Simulation summary

| crystal | space group | system | method | result | observed |
|---|---|---|---|---|---|
| cubic ZrO2 | Fm-3m | - | PBE | bulk modulus K 236 GPa | ZrO2 (cubic, Fm-3m): bulk modulus 239 GPa (film, nanostructure, nanocrystalline, 5-10 nm grains, stabilizer-free, derived from indentation, nanoindentation) |
| Ga3In4BN8 | Pm, #6 | - | PET-OMat-S (machine-learned potential) | formation energy -0.13 eV/atom | - |
| bismuth monotelluride (BiTe) | Fm-3m, #225 | - | PBEsol | crystallographic density D_x 8.552 g/cm³; avg. NN distance r_NN 3.197 Å; a-axis length 6.394 Å; average distance from the Bi site to its 6 nearest neighbors 3.197 Å | a = 6.47 Å (halite, 298 K); BiTe (tsumoite, P-3m1): density 8.16 g/cm³ (natural mineral, directly measured) |
| Hg2CdTe3 (mercury cadmium telluride) | P3m1, #156 | lattice fixed to that of Hg2ZnTe3 | MACE-MPA-0 (machine-learned potential) | C44 9.99 GPa; Voigt-Reuss-Hill Poisson ratio ν_VRH 0.384; longitudinal wave speed c_L in a polycrystal 2.962 km/s; speed of sound (shear waves, polycrystal) 1.284 km/s; Θ_D (elastic) 132.6 K | - |
| InAl3N4 | P3m1 | -3.6% uniaxial strain along [0001] | PBEsol | a-axis length 3.238 Å; c-axis lattice parameter 10.09 Å; crystallographic density D_x 4.565 g/cm³; avg. NN distance r_NN 1.895 Å; min. Al–1NN distance 1.857 Å; longest Al bond length in the first coordination shell 1.935 Å | - |
| MnAl2O4 spinel | Fd-3m | - | r²SCAN | largest single-site spin moment (m_max) 4.352 Bohr magnetons | ordered moment 3.3 μB (spinel, for Mn, neutron diffraction) |
| ScBiSb2Te6 | - | sheet, +1% biaxial strain in its plane | HSE06 | computed VBM–CBM gap 1.21 eV | - |
| intermetallic FeCoPtNi | Pmmm, #47 | applied [010]–[100] shear of +4.5% | SCAN | DOS near E_F (about ±0.2 eV) 0.432 states/eV per atom; mean Fermi velocity ⟨v_F⟩ 4.951 10⁵ m/s; spin polarization ratio near the Fermi energy -29.06 %; largest single-site spin moment (m_max) 3.157 Bohr magnetons | - |
| intermetallic Cd3Y2Al3 | P-6m2, #187 | - | PET-OMat-S (machine-learned potential) | formation energy 0.05 eV/atom | - |
| nevskite (BiSe) | P-3m1 | -2.4% biaxial strain in the (0001) plane, other dimensions held | LDA | computed VBM–CBM gap 0.00 eV | - |
| carbon (C) | Ia-3, #206 | - | PBEsol | computed VBM–CBM gap 2.33 eV | C (phase not stated): band gap 5.48 eV (0 K, indirect) |
| cubic BaZrO3 | Pm-3m | - | HSE06@PBE | computed lowest direct band-gap energy E_dir 5.233 eV | smallest direct gap 5.3 eV (cubic perovskite, Γ-Γ) |